With RPBE, we obtain for Zr$_2$PtAg intermetallic (No. 123) a cell volume per atom of 20 Å³/atom.
With DFT-r2SCAN, we obtain for tantalum niobium phosphide (TaNbP$_2$) (No. 44) (Imm2 site ordering, fraction of unlike pairs = 33%) a cell volume per atom of 16 Å³/atom.